Computed values

compound	case	method	remark	shortest bond from adsorbate I to surface Ir [Å]
SiH2I2 adsorbed on the Ir(111)(2×2)-O surface with O in fcc hollows at 1/4 ML	coverage 0.98 per nm², intact	rev-vdW-DF2	at best metastable, as a reacted form is lower in r2SCAN+rVV10	2.67